vapor-phase ligand metathesis of RhH(CO)4 with AlCl3 giving RhCl(CO)4 and AlHCl2 by collision-limit rate theory on PW6B95-D3(BJ)//ωB97X-D3(BJ) (remark: not checked against measurements; no saddle was found, and the real rate may be far lower) -> log10 of an upper bound on the rate constant in cm³ molecule⁻¹ s⁻¹ (100 °C, high-pressure limit) -28.1, log10 of an upper bound on the rate constant in cm³ molecule⁻¹ s⁻¹ (200 °C, high-pressure limit) -24.0, log10 of an upper bound on the rate constant in cm³ molecule⁻¹ s⁻¹ (300 °C, high-pressure limit) -21.3, log10 of an upper bound on the rate constant in cm³ molecule⁻¹ s⁻¹ (400 °C, high-pressure limit) -19.5
I⁻ formation from gas-phase CHBrI⁻ by neutral loss of CHBr by ωB97M-V//ωB97X-D3(BJ) (remark: not checked against measurements; a ground state's spin is unsure) -> dissociation energy at 0 K 1.17 eV
InGaZnO4 (amorphous, quench rate = 3 K/ps), O atom (bonded to 2 In, 1 Ga and 1 Zn; 3.05 Å from the defect) at an O vacancy holding two H (charge +2; as one H on metal and a hydroxyl; the missing O was bonded to 3 In and 1 Zn; nearest metals In at 2.1 Å, In at 2.1 Å, In at 2.6 Å, Zn at 2.7 Å and Ga at 3.2 Å) by r2SCAN meta-GGA (remark: not checked against measurements; a learned potential made the glass; without the cell's charged background, about 0.2 eV higher per unit of positive charge; with the core hole its sign may differ) -> initial-state O 1s binding-energy shift (relative to its element's mean in the defect-free film) 0.16 eV, initial-state O 1s binding-energy shift (relative to the same atom without the defect) 0.04 eV
SiMe3(NMe2) adsorbed on bare cubic TaN(100), distorted, non-dissociative adsorption, θ = 0.65 nm⁻² by rev-vdW-DF2 (remark: the same calculation in r2SCAN+rVV10 missed its lab check; the thin slab distorts; the surface is metastable, as it has a lower form; at best metastable, as a reacted form is lower in r2SCAN+rVV10) -> adsorption energy (negative if bound) -1.14 eV
decomposition SiHF3* → SiHF2* + F* over Si-terminated PtSi(011), indexed with b < a < c by optB88-vdW//rev-vdW-DF2 (remark: not checked against measurements) -> reaction energy (each species adsorbed separately) -0.93 eV
dissociation step *MoO2(CH3)Br → *MoO2Br + *CH3 on the (321) facet of Mo by r2SCAN+rVV10//rev-vdW-DF2 (remark: this method puts whole depositions too far uphill) -> reaction energy (each species adsorbed separately) -0.73 eV
a-Ta2O5 with an OH site density of 4.7 sites/nm², reaction O-H* + MoO2Cl2 → O-MoO2Cl* + HCl at a full inhibitor layer of aniline (bound by aniline + OH* → C6H6N* + H2O; 3.9 per nm²), less one molecule per cell,, A = 1.27 nm² per cell by optB88-vdW//r2SCAN+rVV10 (remark: not checked against measurements; one patch of a glass that a learned potential made; the slab has a lower form) -> transition-state energy (relative to the separated reactants) -0.05 eV, activation barrier (from the adsorbed state) 0.65 eV, shift of the transition-state energy by the inhibitor (inhibited less uninhibited surface, each at its best site) 1.20 eV, reaction energy (from the separated reactants to the adsorbed products) -0.60 eV, reaction energy (from the separated reactants to the separated products) -0.32 eV
splitting of a free PtBr2 molecule into neutral PtBr and Br fragments by B2GP-PLYP-D3(BJ)//ωB97X-D3(BJ) (remark: not checked against measurements) -> bond dissociation energy at 0 K 3.06 eV
aqueous conversion of [In(C2O4)(OH)(H2O)3] (octahedral, singlet, ligand bound by 2 carboxyl O) to [In(C2O4)(OH)(H2O)2] (trigonal bipyramidal, singlet, ligand bound by 2 carboxyl O), balanced by liquid water; ligand, in any protonation state: oxalate by r2SCAN-D4/SMD//B3LYP-D4 with no outer waters (remark: not checked against measurements) -> standard Gibbs energy change at 25 °C 23.7 kJ/mol
inward diffusion of C at the Pd(111) surface, 1.7 C atoms/nm², from its most stable site up to 2.15 Å deep to that 2.15 to 4.3 Å deep by RPBE + harmonic transition-state theory on rescaled rev-vdW-DF2 geometries and vibrations -> log10 of the rate constant in s⁻¹ (200 °C) -3.8, log10 of the rate constant in s⁻¹ (300 °C) -0.9, log10 of the rate constant in s⁻¹ (400 °C) 1.1
monoclinic HfO2, Mn substituting for Hf, most favourable atomic arrangement for each defect charge by r2SCAN meta-GGA (remark: the supercell may bias an open shell's anisotropy; not checked against measurements) -> lowest principal value of the elastic dipole (positive if it expands the crystal) (charge -2, Fermi level at the valence band top) 2.0 eV, middle principal value of the elastic dipole (positive if it expands the crystal) (charge -2, Fermi level at the valence band top) 2.6 eV, highest principal value of the elastic dipole (positive if it expands the crystal) (charge -2, Fermi level at the valence band top) 10.8 eV
Al2O3 (amorphous, 7.2 surface OH per nm²), surface O atom (bonded to 2 H and Al; donating an H bond to Br; 0.1 Å below the adsorbate-free surface's top heavy atom) beside reacted HBr (split into Br (with no bond to the surface) and H (on O)), coverage 0.90 × 10¹⁴ cm⁻² by HSE06 ΔSCF on r2SCAN+rVV10 geometries (remark: its lab check passed, but had no case like this; one small patch, and a learned potential made the glass; the surface is metastable, as it has a lower form; other products may be lower) -> core-level O 1s binding energy (from the vacuum level of the adsorbate-free surface, calibrated to one measured line) 539.44 eV, core-level O 1s binding-energy shift (relative to the substrate's own line) 3.45 eV
WOCl2 adsorbed on W(110) by rev-vdW-DF2 (remark: some starts fell apart, so it may be short-lived) -> shortest bond from adsorbate W to surface W 2.49 Å, shortest bond from adsorbate Cl to surface W 2.52 Å, shortest bond from adsorbate O to surface W 2.10 Å, longest W-Cl bond length within the adsorbate 2.40 Å, W-O bond length within the adsorbate 1.90 Å
Al interstitial in a-Zn2SiO4, q = +1, mean over supercells by r2SCAN meta-GGA (remark: a learned potential made the glass) -> Bader charge of Al (at the transition state of migration) 2.58 e, net spin moment (at the transition state of migration) 0 μB, distance from Al to its nearest atom (at the transition state of migration) 1.73 Å, strain energy of the glass (at the transition state of migration) 9.91 eV
cubic InP [F-43m, no. 216], C substituting for In, defects of charge +1 at 1 × 10²⁰ cm⁻³, no scattering by free electrons or holes by PBEsol (partly with r2SCAN force constants) + T-matrix and Boltzmann transport (remark: the same calculation in r2SCAN missed its lab check on dopants that give free carriers; the defect's scattering is probably a little low) -> reduction of the lattice thermal conductivity at 300 K 58 %, added thermal resistivity at 300 K 27 m K/kW
germanium-doped monoclinic ZrO2, S.G. P21/c, 3.12% cation-site doping, 3.12% of O sites vacant and uncompensated, fully relaxed, single Zr31GeO62 SQS by r2SCAN+rVV10 -> monoclinic angle 99.2 degrees, volume per cation site 35.08 Å³
rhombohedral Sb2Te3 [R-3m, no. 166], Ti substituting for Sb, chemical potentials referenced to the elemental phases by HSE06 hybrid DFT (remark: an unsure finite-size correction; a hybrid suits this metal reservoir poorly; not checked against measurements) -> formation energy with Fermi level in mid gap -1.89 eV, most stable charge with Fermi level in mid gap 0.00 e, formation energy with Fermi level at valence band top (charge 0) -1.89 eV
B2Ti [P6/mmm, no. 191], vacancy-mediated migration of Ru, substituting for Ti, as a complex with a vacant Ti site by r2SCAN meta-GGA (remark: this method missed its lab check; may not be converged with the cell's size) -> activation energy of diffusion at a fixed vacancy concentration 4.97 eV
wurtzite GaN with Li on 12.5% of the cation sites and Ti on 25% of the cation sites, stress-free, one quasi-random Ga30Ti12Li6N48 cell by r2SCAN+rVV10 (remark: this method missed its lab check) -> optical permittivity perpendicular to c 6.09, optical permittivity along c 6.45
Ca/Ti co-substituted wurtzite AlN with cation-site fractions of 16.7% Ca and 16.7% Ti, (0001) thin film under +2% biaxial strain, one quasirandom Al32Ca8Ti8N48 supercell by HSE06 on r2SCAN+rVV10 geometries (remark: this method missed its lab check) -> calculated band gap (counting any defect levels) 2.50 eV
reaction Ru(Me-amd)(CO)2* → Ru(CO)2* + Me-amd* on Ru(0001), Me-amd: N,N'-dimethylacetamidinate by harmonic transition-state theory on rev-vdW-DF2 (remark: this method missed its lab check on barriers; DFT didn't follow the whole path) -> log10 of the forward rate constant in s⁻¹ (200 °C) 2.0, log10 of the forward rate constant in s⁻¹ (300 °C) 4.2, log10 of the forward rate constant in s⁻¹ (400 °C) 5.7, log10 of the backward rate constant in s⁻¹ (300 °C, per site at unit coverages) 3.6
individual Ni atom on the (111) surface of Ag, unreacted on the surface by r2SCAN+rVV10 (remark: this method missed its lab check) -> binding energy against the free atom (positive if bound) 2.61 eV
Rh [Fm-3m], In on Rh's site next to a vacancy of Rh, in the lowest form on its migration path by r2SCAN meta-GGA (remark: the same calculation in PBEsol missed its lab check) -> lowest principal value of the elastic dipole (positive if it expands the crystal) -1.3 eV, middle principal value of the elastic dipole (positive if it expands the crystal) 1.3 eV, highest principal value of the elastic dipole (positive if it expands the crystal) 2.7 eV
pair of neutral Ta and Re atoms in vacuum, lowest electronic state found, relative to the separated-atom limit by scalar-relativistic ωB97M-V (remark: not checked against measurements; lacks spin-orbit coupling, which matters here) -> interaction energy (1.8 Å apart) -0.358 eV, interaction energy (2 Å apart) -1.982 eV
a-In–Ga–Zn–O with cation ratio In:Ga:Zn = 2:1:2, O atom (bonded to 1 In and 3 Zn at 1.94 to 2.32 Å), quenched, defect-free, sample ID 3 by LAK on r2SCAN geometries (remark: such values missed their lab check; a learned potential made the glass) -> quadrupole coupling C_Q of ¹⁷O -3.73 MHz
β-Si3N4(0001) functionalized with NH2 at 6.0/nm² and NH at 6.0/nm², band of the scissor of NH2 bonded to Si (5 modes per cell) at the reacting site before the step N-H* + Hf(NMe2)4 → N-Hf(NMe2)3* + HNMe2, in-plane cell area of 1.5 nm² by rev-vdW-DF2 (remark: such values missed their lab check in r2SCAN+rVV10) -> harmonic wavenumber (intensity-weighted mean) 1482 cm-1
a-In–Ga–Zn–O with cation ratio In:Ga:Zn = 3:1:2, O atom (of a hydroxyl; neighbours In at 2.32 Å (which has 6 O), In at 2.34 Å (6 O), In at 2.36 Å (6 O); H at 0.972 Å; 0.97 Å from the defect) at interstitial H (charge +1; as a hydroxyl; nearest metals In at 2.6 Å, In at 2.6 Å, In at 2.7 Å, In at 3.1 Å and In at 3.3 Å) by LAK on r2SCAN geometries (remark: such values missed their lab check; a learned potential made the glass) -> quadrupole coupling C_Q of ¹⁷O -6.05 MHz, field-gradient asymmetry η 0.37
C(ads) on the Si-terminated (111) face of NiSi2, 2.0 carbon atoms per square nanometre, energetically most favourable site by r2SCAN+rVV10 on rescaled rev-vdW-DF2 geometries (remark: the same calculation in rev-vdW-DF2 missed its lab check on pure metals) -> adsorption energy (C taken from gaseous CH4 minus 2 H2, negative if exothermic) 3.63 eV
α-cristobalite SiO2(101) slab terminated with NH2 at 4.9 groups/nm², reaction NH2* + BuSH → SBu* + NH3 (BuSH = butanethiol), 1.63 nm² periodic slab, gas held at 10 Pa by transition-state theory on optB88-vdW//r2SCAN+rVV10 (remark: r2SCAN+rVV10 missed its lab check on sticking probabilities; a higher saddle may lie on the way; the slab has a lower form; the surface is metastable, as it has a lower form) -> log10 of the net rate per site in s⁻¹, ignoring competing reactions (150 °C) -6.2, log10 of the net rate per site in s⁻¹, ignoring competing reactions (250 °C) -5.5, log10 of the net rate per site in s⁻¹, ignoring competing reactions (350 °C) -4.9, log10 of the net rate per site in s⁻¹, ignoring competing reactions (450 °C) -4.5
the reaction AlH3(N(CH3)3)* → AlH3* + N(CH3)3* on Ir(111) precovered with 11.6 Al per nm², 1.03 nm² cell by harmonic transition-state theory on r2SCAN+rVV10//rev-vdW-DF2 (remark: the same calculation in rev-vdW-DF2 missed its lab check on clean surfaces' barriers; the surface itself rearranges; an adsorbed state may be short-lived; the barrier may be too high, as the path starts above the reactants' lowest state; the saddle has no imaginary mode on a rigid slab; the search may have missed a lower arrangement of the layer; may be too fast, as any rise to the separated fragments isn't counted) -> log10 of the forward rate constant in s⁻¹ (200 °C) 9.6, log10 of the forward rate constant in s⁻¹ (300 °C) 10.1, log10 of the forward rate constant in s⁻¹ (400 °C) 10.5
the gas-phase dissociative electron attachment e⁻ + POF → PF + O⁻ by r2SCAN-D4//ωB97X-D3(BJ) (remark: not checked against measurements) -> thermochemical threshold energy at 0 K 5.42 eV
a-In–Ga–Zn–O with cation ratio In:Ga:Zn = 1:3:2, O atom (neighbours Ga at 1.84 Å (which has 4 O), Ga at 1.86 Å (5 O), Zn at 1.91 Å (5 O)), quenched, defect-free, sample ID 3 by HSE06 ΔSCF on r2SCAN geometries (remark: not checked against measurements; a learned potential made the glass) -> core-level O 1s binding-energy shift (relative to its element's mean in the defect-free film) 0.07 eV